Simulation summary

1. α-quartz SiO<sub>2</sub>, B<sub>Si</sub>-N<sub>O</sub>, most stable geometry for each charge state: HSE06 hybrid DFT (remark: the supercell may bias an open shell's anisotropy; not checked against measurements) ΔE<sub>form</sub> at ε<sub>vol</sub> = -1.5% (hydrostatic), q = +1, E<sub>F</sub> at VBM -92 meV, ΔE<sub>form</sub> at ε<sub>vol</sub> = +1.5% (hydrostatic), q = +1, E<sub>F</sub> at VBM 106 meV, formation energy at -2% (001) biaxial strain relative to the unstrained crystal, charge state +1, Fermi level at the valence band maximum -396 meV, formation energy at +2% (001) biaxial strain relative to the unstrained crystal, charge state +1, Fermi level at the valence band maximum 481 meV, formation energy at -1% strain under [100] uniaxial stress relative to the unstrained crystal, charge state +1, energetically most favourable orientation, Fermi level at the valence band maximum -204 meV, formation energy at +1% strain under [100] uniaxial stress relative to the unstrained crystal, charge state +1, energetically most favourable orientation, Fermi level at the valence band maximum 57 meV
2. HfO2 [Pca21], La on Hf's site next to Ta on Hf's site, in its lowest form at each charge: HSE06 hybrid DFT (remark: the supercell may bias an open shell's anisotropy; not checked against measurements) ΔE<sub>form</sub> at ε<sub>vol</sub> = -1.5% (hydrostatic), q = -1, E<sub>F</sub> at VBM 275 meV, ΔE<sub>form</sub> at ε<sub>vol</sub> = +1.5% (hydrostatic), q = -1, E<sub>F</sub> at VBM -259 meV, formation energy at -2% (001) biaxial strain relative to the unstrained crystal, charge state -1, Fermi level at the valence band maximum 457 meV, formation energy at +2% (001) biaxial strain relative to the unstrained crystal, charge state -1, Fermi level at the valence band maximum -448 meV, change in defect formation energy at -1% strain under uniaxial stress along [100], charge state -1, Fermi level at the VBM 57 meV, change in defect formation energy at +1% strain under uniaxial stress along [100], charge state -1, Fermi level at the VBM -57 meV
3. diamond cubic Si [Fd-3m], Al on Si's site next to Au on Si's site, in its lowest form at each charge: HSE06 hybrid DFT (remark: the spin is unsure) change in defect formation energy at -1.5% volumetric strain under hydrostatic deformation, charge state 0 73 meV, change in defect formation energy at +1.5% volumetric strain under hydrostatic deformation, charge state 0 -73 meV, formation energy relative to the unstrained crystal at -2% biaxial strain in the (001) plane, most stable orientation, defect charge 0 71 meV, formation energy relative to the unstrained crystal at +2% biaxial strain in the (001) plane, most stable orientation, defect charge 0 -167 meV, E<sub>form</sub>(ε = -1%) − E<sub>form</sub>(ε = 0), uniaxial σ ∥ [110], q = 0, lowest-energy orientation -16 meV, E<sub>form</sub>(ε = +1%) − E<sub>form</sub>(ε = 0), uniaxial σ ∥ [110], q = 0, lowest-energy orientation -67 meV
4. β-Ga<sub>2</sub>O<sub>3</sub> [C2/m], Zn<sub>Ga</sub>-H<sub>i</sub>, most stable geometry for each charge state: HSE06 hybrid DFT (remark: not checked against measurements) change in defect formation energy at -1.5% volumetric strain under hydrostatic deformation, charge state 0 85 meV, change in defect formation energy at +1.5% volumetric strain under hydrostatic deformation, charge state 0 -87 meV, ΔE<sub>form</sub> (-2% biaxial strain, (001) plane, q = 0) 91 meV, ΔE<sub>form</sub> (+2% biaxial strain, (001) plane, q = 0) -132 meV, change in defect formation energy at -1% strain under uniaxial stress along [100], charge state 0 20 meV, change in defect formation energy at +1% strain under uniaxial stress along [100], charge state 0 -20 meV
5. 4H-SiC [P63mc], Al on Si's site next to As on Si's site, in its lowest form at each charge: HSE06 hybrid DFT (remark: not checked against measurements) change in defect formation energy at -1.5% volumetric strain under hydrostatic deformation, charge state 0 118 meV, change in defect formation energy at +1.5% volumetric strain under hydrostatic deformation, charge state 0 -116 meV, ΔE<sub>form</sub> (-2% biaxial strain, (001) plane, q = 0) 286 meV, ΔE<sub>form</sub> (+2% biaxial strain, (001) plane, q = 0) -276 meV, E<sub>form</sub>(ε = -1%) − E<sub>form</sub>(ε = 0), uniaxial σ ∥ [100], q = 0, lowest-energy orientation 54 meV, E<sub>form</sub>(ε = +1%) − E<sub>form</sub>(ε = 0), uniaxial σ ∥ [100], q = 0, lowest-energy orientation -58 meV